Calculated properties

## YPdGa5 (P4/mmm)
r2SCAN results
optical dielectric constant (real part, 633 nm): -0.61
ε2 at 633 nm: 28